CdZn5S5Se (Cm) by HSE06 hybrid DFT → unit-cell parameter a 6.783 Å, b-axis length 3.916 Å, unit-cell edge length c 19.44 Å
TaCrGa (C2/m), Mn substituting for Cr, 1 in 12 by DFT (PBEsol) → ΔE_sub -0.24 eV
V2WSi6 (C222), (001) surface, 6.4 Å film by r2SCAN meta-GGA → average nearest-neighbor distance 2.501 Å, film thickness measured between the outermost atomic centers 4.458 Å, shortest interatomic distance d_min 2.421 Å
Mn₂RuSn (F4̄3m, cubic), (110) surface plane, 6.4 Å thick by DFT-LDA → net magnetic moment μ 1.45 μB/atom